Computed values

Within r2SCAN, Sc2AsTe in P63/mmc is found to have a lattice constant a of 3.976 Å and a lattice constant c of 13.35 Å.